DFT results

An O atom (in C5H7HfO2; bonded to H and Hf; accepting an H bond from O, donating an H bond to O; one of 2 alike) of the adsorbed product of the step O-Hf(C5H5)(NMe2)(OH)* + H2O → O-Hf(C5H5)(OH)2* + HNMe2 (earlier: HfCp(NMe2)3 binds at O-H and loses NMe2 as HNMe2, then H2O replaces the grafted group's NMe2 with OH, releasing HNMe2) on (101) face of alpha-cristobalite SiO₂ carrying 4.9 hydroxyls per square nanometre as single silanols (coverage 0.61 per nm²) was studied in HSE06 ΔSCF on r2SCAN+rVV10 geometries (remark: not checked against measurements; the product may have lower forms), where its core-level O 1s binding-energy shift (relative to O bonded to 2 H in gaseous H2O) equals -2.56 eV.
A defect pair of nitrogen-site oxygen and nitrogen-site oxygen in 2H-AlN (charge -2, atom: O with 3 Al at 1.72 to 1.84 Å, part of the defect) was studied in HSE06 ΔSCF on r2SCAN geometries (remark: such values missed their lab check), where its core-level O 1s binding-energy shift (relative to O on N's site at charge +1) equals -4.61 eV.
Within PBEsol ΔSCF on r2SCAN geometries, a defect pair of zinc-site magnesium and zinc-site magnesium in wurtzite ZnO (P6₃mc) (charge 0, atom: O with 2 Mg at 1.96 Å and 2 Zn at 1.97 Å, 2.0 Å from the defect) (remark: such values missed their lab check) is found to have a core-level O 1s binding-energy shift (relative to the perfect crystal) of -0.18 eV.
Within PBEsol ΔSCF on r2SCAN+rVV10 geometries, an O atom (in CH3O2; bonded to H and C) of reacted HCOOH (turned into CH3O2 (with H from the slab, on Si)) on H-terminated Si(100)-(2×1) (one H per dimer atom) (coverage 0.85 per nm²) (remark: not checked against measurements; other products may be lower) is found to have a core-level O 1s binding-energy shift (relative to O bonded to H and C in gaseous HCOOH) of -3.19 eV.
An O atom (of a hydroxyl; neighbours Ga at 1.84 Å (which has 4 O), In at 2.13 Å (5 O); H at 1.055 Å; 1.05 Å from the defect) at an O vacancy holding two H (charge +2; as one H on metal and a hydroxyl; the missing O was bonded to 3 In; nearest metals In at 2.0 Å, In at 2.1 Å, In at 2.3 Å, Zn at 3.1 Å and In at 3.2 Å) in InGaZnO₄ (amorphous) was studied in LAK ΔSCF on r2SCAN geometries (remark: a learned potential made the glass; without the cell's charged background, about 0.2 eV higher per unit of positive charge), where its core-level O 1s binding-energy shift (relative to its element's mean in the defect-free film) equals 1.25 eV.
Oxygen-site selenium in bixbyite In₂O₃ (charge +2, atom: O with 1 Se at 1.84 Å and 2 In at 2.26 Å, 1.8 Å from the defect) was studied in r2SCAN ΔSCF (remark: such values missed their lab check), where its core-level O 1s binding-energy shift (relative to the perfect crystal) equals 2.17 eV, its initial-state part of the O 1s shift (relative to the perfect crystal) equals 2.32 eV and its final-state (screening) part of the O 1s shift (relative to the perfect crystal) equals -0.15 eV.
A defect pair of an interstitial hydrogen atom and an interstitial fluorine atom in monoclinic ZrO₂ (charge 0, atom: O with 1 H at 0.97 Å, 3 Zr at 2.21 to 2.37 Å, 1 F at 2.27 Å and 2 O at 2.51 to 2.69 Å, 1.0 Å from the defect) was studied in PBEsol ΔSCF on r2SCAN geometries (remark: such values missed their lab check), where its core-level O 1s binding-energy shift (relative to the same site in the perfect crystal) equals 1.71 eV and its core-level O 1s binding-energy shift (relative to the mean over O's sites in the perfect crystal) equals 1.49 eV.
Within LAK ΔSCF on r2SCAN geometries, an O atom (of a hydroxyl; neighbours Ga at 1.85 Å (which has 4 O), In at 2.16 Å (5 O); H at 0.990 Å; 0.99 Å from the defect) at interstitial H (charge +1; as a hydroxyl; nearest metals Ga at 2.4 Å, Ga at 2.6 Å, In at 2.8 Å, Zn at 3.1 Å and In at 3.3 Å) in amorphous In-Ga-Zn-O (In:Ga:Zn = 1:1:2) (remark: a learned potential made the glass; without the cell's charged background, about 0.2 eV higher per unit of positive charge) is found to have a core-level O 1s binding-energy shift (relative to its element's mean in the defect-free film) of 1.78 eV.
An O atom (bonded to H and C, and to Hf of the surface; donating an H bond to O) of intact adsorbed EtOH on bare, unpassivated (1̄11) surface of the monoclinic polymorph of HfO₂ (coverage 0.76 per nm²) was studied in r2SCAN ΔSCF on r2SCAN+rVV10 geometries (remark: not checked against measurements), where its core-level O 1s binding-energy shift (relative to O bonded to H and C in gaseous EtOH) equals -1.01 eV, its initial-state part of the O 1s shift (relative to O bonded to H and C in gaseous EtOH) equals 1.23 eV and its final-state (screening) part of the O 1s shift (relative to O bonded to H and C in gaseous EtOH) equals -2.24 eV.
Within HSE06 ΔSCF on r2SCAN geometries, Pt on Hf's site in HfZrO4 (Pc) (polar orthorhombic phase, Hf and Zr in alternate (001) planes, charge 0, atom: O with 1 Pt at 2.00 Å and 2 Zr at 2.04 to 2.21 Å, 2.0 Å from the defect) (remark: such values missed their lab check) is found to have a core-level O 1s binding-energy shift (relative to the same site in the perfect crystal) of 0.50 eV and a core-level O 1s binding-energy shift (relative to the mean over O's sites in the perfect crystal) of 0.26 eV.
An O atom (in a molecule with no bond to the surface; bonded to H and C; donating an H bond to O) of intact adsorbed acetic acid on hydroxylated α-Al2O3(0001), with 15.3 bridging OH per nm² (coverage 0.73 per nm²) was studied in HSE06 ΔSCF on r2SCAN+rVV10 geometries (remark: not checked against measurements), where its core-level O 1s binding-energy shift (relative to O bonded to H and C in gaseous AcOH) equals -2.58 eV.
Within r2SCAN ΔSCF on r2SCAN+rVV10 geometries, an O atom (in CO; bonded to C) of reacted Cr(CO)6 (split into C5CrO5 (on Ni and Si) and CO (on Ni)) on bare NiSi(010), in the setting Pnma, whose b is the shortest axis (coverage 0.89 per nm²) (remark: not checked against measurements; the thin slab distorts; the surface is metastable, as it has a lower form; other products may be lower) is found to have a core-level O 1s binding-energy shift (relative to O bonded to C in gaseous Cr(CO)6, after adding the adsorbate-free surface's work function) of -2.53 eV, an initial-state part of the O 1s shift (relative to O bonded to C in gaseous Cr(CO)6, after adding the adsorbate-free surface's work function) of -0.13 eV and a final-state (screening) part of the O 1s shift (relative to O bonded to C in gaseous Cr(CO)6, after adding the adsorbate-free surface's work function) of -2.40 eV.
An O atom (neighbours Ga at 1.86 Å (which has 4 O), In at 2.11 Å (5 O), In at 2.12 Å (6 O); 3.4 Å from the defect) at an O vacancy holding one H (charge -1; as H on metal; the missing O was bonded to 3 In and 1 Ga; nearest metals Ga at 1.6 Å, In at 2.3 Å, In at 2.6 Å, In at 3.0 Å and In at 3.6 Å) in amorphous In-Ga oxide (In:Ga = 3:1) was studied in HSE06 ΔSCF on r2SCAN geometries (remark: not checked against measurements; a learned potential made the glass; it may ionize in a larger cell; metals trap two of the electrons, and in HSE06 such forms are almost never as stable as charge +1; without the cell's charged background, about 0.2 eV higher per unit of positive charge), where its core-level O 1s binding-energy shift (relative to its element's mean in the defect-free film) equals 0.09 eV.
An O atom (neighbours In at 2.04 Å (which has 5 O), In at 2.05 Å (5 O), In at 2.09 Å (4 O); 2.63 Å from the defect) at interstitial H (charge -1; as H on metal; nearest metals In at 1.9 Å, In at 2.3 Å, Zn at 2.6 Å, Zn at 2.9 Å and In at 3.2 Å) in amorphous InZnO_x (In/Zn = 5/1) was studied in HSE06 ΔSCF on r2SCAN geometries (remark: not checked against measurements; a learned potential made the glass; usually not the lowest form at this charge; without the cell's charged background, about 0.2 eV higher per unit of positive charge), where its core-level O 1s binding-energy shift (relative to its element's mean in the defect-free film) equals -0.34 eV.
Within r2SCAN ΔSCF on HSE06 geometries, an O atom (bonded to 1 Ga at 1.81 Å, 1 Zn at 1.87 Å and 1 In at 2.15 Å; 4.9 Å from the defect's centre; 1.8 Å into the amorphous In3GaZn2O8 from the interface) at an O vacancy (charge 0; 0.1 Å into the amorphous In3GaZn2O8 from the interface) in a stack of a-Al₂O₃-coated a-In₃GaZn₂O₈ (remark: atoms' shifts narrowly missed their lab check; one small model of the interface; not converged with the cell's size) is found to have a core-level O 1s binding-energy shift (relative to the mean line inside the amorphous In3GaZn2O8 without the defect) of -0.73 eV.
Within LAK ΔSCF on r2SCAN geometries, an O atom (bonded to 3 Hf at 2.04 to 2.15 Å; 3.1 Å from the defect's centre; 4.4 Å into the monoclinic HfO2(010) from the electrode's outer plane) at an O vacancy (4.3 Å into the monoclinic HfO2(010) from the electrode's outer plane) in a stack of monoclinic HfO₂(010) sandwiched between TiN(001) electrodes (remark: atoms' shifts narrowly missed their lab check; one small model of the interface; the stack has a lower, rebuilt form; includes a wider rearrangement of the stack) is found to have a core-level O 1s binding-energy shift (relative to the same atom without the defect) of 0.69 eV.